Crystal  Method  Remark  log10 of the desorption rate constant in s⁻¹ at 200 °C  log10 of the desorption rate constant in s⁻¹ at 300 °C  log10 of the desorption rate constant in s⁻¹ at 400 °C
SiH₃OC(CH₃)(CHC(CH₃)(O))* on Mo(321)  detailed balance with unit sticking on optB88-vdW//rev-vdW-DF2  the same calculation in rev-vdW-DF2 missed its lab check on binding energies; a lower, chelated state may have been missed; some starts fell apart, so it may be short-lived  -23.3  -15.7  -10.4